Calculated properties

HSE03 predicts that LaAuNiZn (R3m, #160) has a volume of 20.4 Å³ per atom.